| crystal | symmetry | system | functional | remark | result |
|---|---|---|---|---|---|
| zinc-blende GaP | F-43m | interstitial W | r2SCAN with HSE06 band edges | a lower state may be missing; such peaks were too low in GaN | emission peak energy for radiative electron capture in charge state +1 1.06 eV |
| 2H-WS₂ | P6₃/mmc, No. 194 | As(W) defect | r2SCAN+rVV10 with HSE06 band edges | such peaks were too low in GaN; this method missed its lab check on levels | emission peak energy for radiative electron capture in charge state 0 1.14 eV |
| 4H-SiC | P63mc | interstitial Mo | r2SCAN with HSE06 band edges | a lower state may be missing; such peaks were too low in GaN | photoluminescence peak energy for radiative recombination of a valence-band hole with the defect in charge state 0 1.60 eV |
| YAG (Y₃Al₅O₁₂) | Ia-3d, No. 230 | B(O) defect | r2SCAN with HSE06 band edges | an unsure finite-size correction; such peaks were too low in GaN | photoluminescence peak energy for radiative recombination of a valence-band hole with the defect in charge state +2 2.21 eV |
| GaAl7N8 | Cm | La on Ga's site, an ordered alloy | r2SCAN with HSE06 band edges + a polaron self-interaction correction | such peaks were too low in GaN | emission peak energy for radiative electron capture in charge state +1 3.65 eV |
| α-GaN | - | Auᵢ defect | r2SCAN with HSE06 band edges | a lower state may be missing; such peaks were too low in GaN | photoluminescence peak energy for radiative recombination of a valence-band hole with the defect in charge state 0 1.71 eV |
| h-BN | - | Br(N) defect | r2SCAN+rVV10 with HSE06 band edges | such peaks were too low in GaN | emission peak energy for radiative electron capture in charge state +1 2.24 eV |
| ZnInGaO₄ | R3m, No. 160 | Ir(Ga) defect | r2SCAN with HSE06 band edges | such peaks were too low in GaN | emission peak energy for radiative electron capture in charge state +2 1.33 eV |
| baddeleyite-type HfO₂ | - | Rh(Hf) defect | r2SCAN with HSE06 band edges | such peaks were too low in GaN | emission peak energy for radiative electron capture in charge state 0 2.93 eV |
| zinc-blende InP | - | Ir(In) defect | r2SCAN+rVV10 with HSE06 band edges | such peaks were too low in GaN | photoluminescence peak energy for radiative recombination of a valence-band hole with the defect in charge state 0 0.58 eV |
| 3R-MoS2 | R3m | interstitial Cr | r2SCAN+rVV10 with HSE06 band edges | a lower state may be missing; a charge may not be stable; such peaks were too low in GaN | emission peak energy for radiative electron capture in charge state +2 1.15 eV |
| tetragonal BaTiO₃ | - | Si(Ba) defect | r2SCAN with HSE06 band edges | the perfect host is probably unstable at 0 K; such peaks were too low in GaN | photoluminescence peak energy for radiative recombination of a valence-band hole with the defect in charge state +1 1.45 eV |
| alpha-Ga₂O₃ | - | Crᵢ defect | r2SCAN with HSE06 band edges | a lower state may be missing; an unsure finite-size correction; such peaks were too low in GaN | photoluminescence peak energy for radiative recombination of a valence-band hole with the defect in charge state +2 2.59 eV |
| ordered In₀.₁₂₅Al₀.₈₇₅N | Cm, No. 8 | Clᵢ defect, atomically ordered alloy | r2SCAN with HSE06 band edges | a lower state may be missing; not converged with the cell's size; such peaks were too low in GaN | photoluminescence peak energy for radiative recombination of a valence-band hole with the defect in charge state -1 2.40 eV |
| cubic CdS | F-43m, No. 216 | Cu(Cd) defect | r2SCAN with HSE06 band edges + a polaron self-interaction correction | such peaks were too low in GaN; this method missed its lab check on levels | emission peak energy for radiative electron capture in charge state 0 0.41 eV |
| sapphire (Al₂O₃) | - | H(O) defect | r2SCAN with HSE06 band edges | the carriers may be the host's own; a charge may not be stable; such peaks were too low in GaN; this method missed its lab check on levels | photoluminescence peak energy for radiative recombination of a valence-band hole with the defect in charge state 0 5.10 eV |
| B₄C | Cm, No. 8 | Znᵢ defect | r2SCAN with HSE06 band edges | a lower state may be missing; such peaks were too low in GaN | photoluminescence peak energy for radiative recombination of a valence-band hole with the defect in charge state 0 0.89 eV |
| ZrO2 | P42/nmc | Re on Zr's site | r2SCAN with HSE06 band edges | such peaks were too low in GaN | emission peak energy for radiative electron capture in charge state +2 2.14 eV |
| rutile SnO2 | P42/mnm | Si on Sn's site | r2SCAN with HSE06 band edges + a polaron self-interaction correction | such peaks were too low in GaN | emission peak energy for radiative electron capture in charge state +1 1.13 eV |
| alpha-Si₃N₄ | P31c, No. 159 | Pb(Si) defect, 6c Wyckoff site, 4 N neighbors, mean distance 1.74 Å | r2SCAN with HSE06 band edges | such peaks were too low in GaN | emission peak energy for radiative electron capture in charge state -1 2.33 eV |
| ordered Ge₀.₂₅Si₀.₇₅ | P-4m2, No. 115 | Taᵢ defect, atomically ordered alloy | r2SCAN with HSE06 band edges | a lower state may be missing; such peaks were too low in GaN; this method missed its lab check on levels | photoluminescence peak energy for radiative recombination of a valence-band hole with the defect in charge state 0 0.42 eV |
| rutile GeO2 | P42/mnm | C on O's site | r2SCAN with HSE06 band edges | such peaks were too low in GaN | photoluminescence peak energy for radiative recombination of a valence-band hole with the defect in charge state -1 1.36 eV |
| zinc-blende BP | - | H(P) defect | r2SCAN with HSE06 band edges | such peaks were too low in GaN | emission peak energy for radiative electron capture in charge state +1 1.14 eV |
| B-Ta₂O₅ | - | Pdᵢ defect | r2SCAN with HSE06 band edges | a lower state may be missing; such peaks were too low in GaN | emission peak energy for radiative electron capture in charge state +3 1.49 eV |
| ordered Hf₀.₅Zr₀.₅O₂ | Cmmm, No. 65 | Sc(Hf) defect | r2SCAN with HSE06 band edges + a polaron self-interaction correction | such peaks were too low in GaN; this method missed its lab check on levels | emission peak energy for radiative electron capture in charge state 0 3.41 eV |
| hexagonal La₂O₃ | P-3m1, No. 164 | Kᵢ defect | r2SCAN with HSE06 band edges | a lower state may be missing; such peaks were too low in GaN | photoluminescence peak energy for radiative recombination of a valence-band hole with the defect in charge state 0 4.24 eV |
| wurtzite BeO | - | Ru(Be) defect | r2SCAN with HSE06 band edges | such peaks were too low in GaN | emission peak energy for radiative electron capture in charge state +1 4.35 eV |
| Al7BN8 | Cm | Ti on Al's site, an ordered alloy, on the 4b site with 4 N neighbours at a mean 1.90 Å | r2SCAN with HSE06 band edges | such peaks were too low in GaN; this method missed its lab check on levels | photoluminescence peak energy for radiative recombination of a valence-band hole with the defect in charge state 0 2.59 eV |
| trigonal YOF | - | C(F) defect | r2SCAN with HSE06 band edges | such peaks were too low in GaN | emission peak energy for radiative electron capture in charge state +3 1.55 eV |
| rhombohedral LiNbO₃ | R3c, No. 161 | La(Li) defect | r2SCAN with HSE06 band edges | the carriers may be the host's own; a charge may not be stable; such peaks were too low in GaN | emission peak energy for radiative electron capture in charge state +3 3.25 eV |
| cubic Y₂O₃ | - | Nᵢ defect | r2SCAN with HSE06 band edges | a lower state may be missing; such peaks were too low in GaN | photoluminescence peak energy for radiative recombination of a valence-band hole with the defect in charge state -1 1.66 eV |
| zinc-blende AlSb | - | Wᵢ defect | r2SCAN+rVV10 with HSE06 band edges | a lower state may be missing; such peaks were too low in GaN | emission peak energy for radiative electron capture in charge state +1 0.98 eV |